Simulation summary

We ran DFT (r2SCAN) on a thin film exposing the (100) face of BaCaZn (about 14 Å thick, orientation given in the ordered crystal's axes, with magnesium in place of the outermost calcium) and found that its D(E) averaged from about 0.2 eV below to about 0.2 eV above E_F is 0.948 states/eV per atom.
When a (0 1 0)-oriented monoclinic Ge4Ru2Y3 surface in C2/m (slab thickness = 6.4 Å) is calculated with DFT-PBEsol, the D(E) averaged from about 0.2 eV below to about 0.2 eV above E_F is 0.770 states/eV per atom.
We ran r2SCAN+D3(BJ) on a (11-20)-oriented hexagonal C2N2NbZr3 surface in P-6m2 (slab thickness = 7.9 Å) and found that its D(E) averaged from about 0.2 eV below to about 0.2 eV above E_F is 0.445 states/eV per atom.
We ran DFT (LDA) on tetragonal IrTaTi2 in P4/mmm and found that its D(E) averaged from about 0.2 eV below to about 0.2 eV above E_F is 0.923 states/eV per atom and its avg. Fermi velocity v_F is 3.515 10⁵ m/s.
We ran DFT (r2SCAN) on a (001) film of FeNi2 (about 9 Å thick) and found that its D(E) averaged from about 0.2 eV below to about 0.2 eV above E_F is 0.640 states/eV per atom, its spin polarisation near the Fermi level is -57.25 % and its maximum spin magnetic moment on a single atom is 3.303 μB.
When cubic AuMgPdZn in F-43m is calculated with DFT (r2SCAN), the D(E) averaged from about 0.2 eV below to about 0.2 eV above E_F is 0.296 states/eV per atom and the avg. Fermi velocity v_F is 11.72 10⁵ m/s.
When HfPdCu in I4mm is calculated with OFR2, the D(E) averaged from about 0.2 eV below to about 0.2 eV above E_F is 0.384 states/eV per atom and the avg. Fermi velocity v_F is 5.052 10⁵ m/s.
We ran hybrid DFT (HSE06) on a (1 0 1)-oriented tetragonal Te4Zr5 surface in I4/m (slab thickness = 7.2 Å) and found that its D(E) averaged from about 0.2 eV below to about 0.2 eV above E_F is 0.529 states/eV per atom.
We ran DFT (r2SCAN) on the (11-20) surface of Cu2AsCl in P3m1 (6.6 Å film) (remark: doubtful) and found that its D(E) averaged from about 0.2 eV below to about 0.2 eV above E_F is 0.259 states/eV per atom.
We ran vdW-DF-C09 on a (1 0 0)-oriented tetragonal CuGaIrZn surface in I-4m2 (slab thickness = 9.5 Å) and found that its D(E) averaged from about 0.2 eV below to about 0.2 eV above E_F is 0.338 states/eV per atom.
We ran DFT (r2SCAN) on the (1 0 0) surface plane of orthorhombic LaYbO3 (lanthanum ytterbium oxide) in Pnma (slab thickness = 6.0 Å) (remark: 4f levels left out) and found that its D(E) averaged from about 0.2 eV below to about 0.2 eV above E_F is 1.673 states/eV per atom.
We ran DFT-PBEsol on AgCu2Al4 in R-3m and found that its D(E) averaged from about 0.2 eV below to about 0.2 eV above E_F is 0.290 states/eV per atom.
When hexagonal PPd6Sb2 in P-62m is calculated with DFT-PBEsol, the D(E) averaged from about 0.2 eV below to about 0.2 eV above E_F is 0.584 states/eV per atom.
We ran vdW-DF2 on cubic Ni2B (dinickel boride) in Fm-3m and found that its D(E) averaged from about 0.2 eV below to about 0.2 eV above E_F is 0.382 states/eV per atom and its avg. Fermi velocity v_F is 5.392 10⁵ m/s.
When a (0001)-oriented trigonal Hf6In2N surface in P-3m1 (slab thickness = 10.2 Å) is calculated with HISS, the D(E) averaged from about 0.2 eV below to about 0.2 eV above E_F is 0.716 states/eV per atom.
When XA-type CoFe2Si is calculated with PBEsol+SOC, the D(E) averaged from about 0.2 eV below to about 0.2 eV above E_F is 0.423 states/eV per atom, the maximum spin magnetic moment on a single atom is 2.604 μB and the magnitude of the largest atomic orbital magnetic moment is 0.048 μB.
We ran DFT-PBEsol on the (100) surface of HfZrAs2S2 in Imm2 (3.6 Å film) (remark: doubtful) and found that its D(E) averaged from about 0.2 eV below to about 0.2 eV above E_F is 0.112 states/eV per atom.
When a (0 0 1)-oriented tetragonal N4TaZr4 surface in I4/m (slab thickness = 6.9 Å) is calculated with HISS, the D(E) averaged from about 0.2 eV below to about 0.2 eV above E_F is 0.367 states/eV per atom.
We ran hybrid DFT (HSE06) on a (11-20)-oriented rhombohedral Al3PtRu4Ti2 surface in R3m (slab thickness = 4.3 Å) and found that its D(E) averaged from about 0.2 eV below to about 0.2 eV above E_F is 0.441 states/eV per atom.
When a (10-10)-oriented hexagonal AlCu5 surface in P-62m (slab thickness = 3.8 Å) is calculated with r2SCAN+D4, the D(E) averaged from about 0.2 eV below to about 0.2 eV above E_F is 0.338 states/eV per atom.
We ran optB88-vdW on an isolated sheet of monoclinic HfS2Se2Ta in Cm (2 ML) and found that its D(E) averaged from about 0.2 eV below to about 0.2 eV above E_F is 0.387 states/eV per atom.
When a (100) film of CaRuSn (about 9 Å thick (on the ordered crystal's own axes), with Cd for the outermost Ca) is calculated with rev-vdW-DF2 (remark: doubtful: a label or description may not fit the structure that was computed), the D(E) averaged from about 0.2 eV below to about 0.2 eV above E_F is 0.872 states/eV per atom.
When a (0 1 0)-oriented orthorhombic AsNiSc2 surface in Amm2 (slab thickness = 9.1 Å) is calculated with DFT-PBEsol, the D(E) averaged from about 0.2 eV below to about 0.2 eV above E_F is 1.008 states/eV per atom.
When a (001) film of Pd8Al (about 8 Å thick, with Ga for the outermost Al) is calculated with hybrid DFT (HSE06), the D(E) averaged from about 0.2 eV below to about 0.2 eV above E_F is 0.705 states/eV per atom.
We ran BLYP on a (0 1 0)-oriented monoclinic CuNiZr2 surface in P21/m (slab thickness = 4.1 Å) and found that its D(E) averaged from about 0.2 eV below to about 0.2 eV above E_F is 0.855 states/eV per atom.
We ran hybrid DFT (HSE06) on a (10-11)-oriented rhombohedral Fe2Sb3 surface in R-3c (slab thickness = 10.4 Å) and found that its D(E) averaged from about 0.2 eV below to about 0.2 eV above E_F is 0.238 states/eV per atom, its spin polarisation near the Fermi level is 25.21 % and its maximum spin magnetic moment on a single atom is 2.988 μB.
When a (1 0 0)-oriented tetragonal CoFeMnNi surface in I-4m2 (slab thickness = 6.9 Å) is calculated with DFT-PBEsol (remark: doubtful), the D(E) averaged from about 0.2 eV below to about 0.2 eV above E_F is 1.194 states/eV per atom, the spin polarisation near the Fermi level is -34.90 % and the maximum spin magnetic moment on a single atom is 3.476 μB.
We ran optB88-vdW on a thin film exposing the (110) face of Ag5Zr3 (thickness ≈ 7 Å, Mg substituted for the outermost Ag) and found that its D(E) averaged from about 0.2 eV below to about 0.2 eV above E_F is 0.862 states/eV per atom.
When a (1 0 1)-oriented tetragonal Al6Ta surface in I4/mmm (slab thickness = 8.4 Å) is calculated with r2SCAN+SOC, the D(E) averaged from about 0.2 eV below to about 0.2 eV above E_F is 0.546 states/eV per atom.
When a (1 1 0)-oriented monoclinic InZnZr4 surface in C2/m (slab thickness = 14.5 Å) is calculated with vdW-DF-C09, the D(E) averaged from about 0.2 eV below to about 0.2 eV above E_F is 0.787 states/eV per atom.
We ran DFT (LDA) on a thin film exposing the (010) face of Pt2Si3Ta (about 9 Å thick, orientation given in the ordered crystal's axes, with titanium in place of the outermost tantalum) and found that its D(E) averaged from about 0.2 eV below to about 0.2 eV above E_F is 0.541 states/eV per atom.
We ran hybrid DFT (HSE06) on L12 Tl3Y and found that its D(E) averaged from about 0.2 eV below to about 0.2 eV above E_F is 0.406 states/eV per atom and its avg. Fermi velocity v_F is 8.064 10⁵ m/s.